Simulation summary

WC run on C16 Al₂Cu, +2.4% equibiaxial strain in (100) finished: density of states N(E) averaged over approximately EF ± 0.2 eV = 0.345 states/eV per atom
r2SCAN+SOC run on Sr₂Au₂InGa₅ (C2, No. 5) finished: heat of formation = -0.59 eV/atom
r2SCAN meta-GGA run on CoPt2Pd5 (I4/mmm), spins alternating (101) planes (remark: doubtful: the cells may be in different spin or electronic states, so their differences needn't come from the stated change) finished: crystallographic density Dx = 13.85 g cm⁻³, mean nearest-neighbor separation = 2.713 Å
PBEsol+DMFT run on Ta3VC4 (Pm-3m), -0.8% uniaxial strain along [001] finished: largest local d moment surviving at long times in the paramagnet = 0.323 μ_B, instantaneous d-shell moment (maximum over sites) = 1.801 μ_B, mass enhancement m*/m = 1.196
HSE06 hybrid DFT run on GaBPAs (R3m, No. 160), +1.2% equibiaxial strain in (0001) finished: cell parameter a = 3.654 Å, cell length c = 17.86 Å, crystallographic density Dx = 4.498 g cm⁻³, mean nearest-neighbor separation = 2.103 Å, shortest bond length from P to its first coordination sphere = 1.956 Å, distance from P to its farthest first-shell neighbor = 1.956 Å
OFR2 run on Sb2AsTe2 (C2/m) finished: density of states N(E) averaged over approximately EF ± 0.2 eV = 0.174 states/eV per atom
DFT (PBEsol) run on B8 aluminum arsenide finished: density of states N(E) averaged over approximately EF ± 0.2 eV = 0.208 states/eV per atom, average electron speed at the Fermi level = 6.650 10⁵ m/s
DFT (PBEsol) run on Fr₃YLu₂S₆ (C2/m, No. 12), at 1 GPa (remark: doubtful) finished: me* = 0.41 m₀